Simulation summary

Crystal & Space group & System & Method & Remark & Result & lab value \\
\hline
Ta5W4B2 & Cmmm & (111) surface & r2SCAN & - & work function φ 4.78 eV & - \\
AlN3O3Si3 & Amm2 & - & r2SCAN & - & bulk elastic modulus 130 GPa & - \\
CoCuS2Se2 & P2_1/c & - & r2SCAN & the magnetic order is undecided & largest local moment 0.67 μ_B; magnetization 0.04 T; magnitude of the spin polarization at the Fermi level 51 %; energy change from FM to the most stable non-FM ordering 2 meV per magnetic atom & - \\
Y4AsSe3 & P4/mmm & (110) surface & r2SCAN & - & work function φ 2.68 eV & - \\
Al3MgP5Si & P2_1 & - & r2SCAN & without LO-TO splitting & highest optical phonon frequency at Γ 498 cm⁻¹ & - \\
ZrBr2 & R-3m & (0001) surface & r2SCAN+rVV10 & - & surface energy σ 0.14 J m⁻² & - \\
Cr3Cu6Mo4O24Rh & P1 & - & r2SCAN & - & modulus of rigidity 51 GPa; modulus of elasticity in tension 132 GPa & - \\
InN3Nb6 & P6_3/mmc & spin-orbit: if heavy & r2SCAN with the coupling to phonons & - & γ (r2SCAN, with SOC correction if any) 22.70 mJ/(mol K²) & - \\
Al4BaO8Pb & Pm & - & DD-RSH-CAM with spin-orbit coupling & - & computed lowest direct band-to-band transition energy minus band gap in DD-RSH-CAM 0.04 eV & - \\
La2Ni2O12PbRu2Sr & P1 & - & r2SCAN & - & bulk elastic modulus 164 GPa & - \\
BiCs3Te3 & P2_13 & - & HSE06 & - & computed bandgap 2.22 eV & - \\
Co3OV3 & Fd-3m & - & r2SCAN & - & modulus of rigidity 102 GPa; modulus of elasticity in tension 266 GPa & - \\
CuAl2O4 & I41/amd & - & r2SCAN+U & - & modulus of rigidity 94 GPa; modulus of elasticity in tension 245 GPa & - \\
BeHgTe2 & I-42d & - & r2SCAN & - & E_f -0.32 eV/atom & - \\
AlMg2N4Sb & I-4 & - & r2SCAN & - & modulus of rigidity 78 GPa; modulus of elasticity in tension 198 GPa & - \\
O7Sc2Si2 & Pnma & - & r2SCAN+rVV10 & - & theoretical density 3.54 g cm⁻³; cohesive energy 6.88 eV/atom & O7Sc2Si2 (C2/m): density 3.39 g/cm³ \\
Pd2S & P4_2/nnm & - & r2SCAN & - & bulk elastic modulus 114 GPa & - \\
BaLi2Nb4O8 & P2_1/m & - & r2SCAN+rVV10 & - & computed EP at the smallest direct gap 0.00 eV & - \\
HgMg2Te3 & I-4m2 & - & r2SCAN+rVV10 & - & energy relative to the most stable decomposition products 11 meV/atom & - \\
Al6Fe6Tm & Immm & - & r2SCAN & - & theoretical density 6.07 g cm⁻³; energy relative to the most stable decomposition products -8 meV/atom; DOS at the Fermi level 0.46 per eV per atom & - \\
Cu3STaTe3 & R3m & - & r2SCAN+rVV10 & - & modulus of rigidity 26 GPa; modulus of elasticity in tension 65 GPa & - \\
Mo2Na2O12TlW2 & Pmma & - & r2SCAN, for the best-conducting or the mean polarisation & - & lowest plasmon energy for the electric field along the most conductive direction or averaged over directions 2.06 eV & - \\
GaInK2Sn4 & Cc & - & r2SCAN & - & mean atomic volume 30.6 A^3/atom & - \\
Ge2MgMnO6 & R3 & start: HSE06 & spin-polarised G0W0 from HSE06 & - & HSE06+G0W0 offset of the lowest empty d level above the conduction band minimum 2.26 eV & - \\